r2SCAN+rVV10 run on fcc Cu(110)/hexagonal CdSe(11-20) interface finished: d_min (film–substrate) = 2.50 angstrom, interface dipole = 0.0427 eV